Simulation summary

formula	system	functional	average AIM (Bader) charge of Ce [e]	average AIM (Bader) charge of Hf [e]	average AIM (Bader) charge of Zr [e]	average AIM (Bader) charge of O [e]
Hf0.5Zr0.5O2 in the antipolar Pbca structure with a cation-site Ce doping level of 12.5%	lattice-matched to the polar phase's (001) plane under -2% biaxial strain, own minimum-energy orientation, cation disorder from a single Hf14Zr14Ce4O64 SQS	r²SCAN+rVV10	2.41	2.73	2.69	-1.33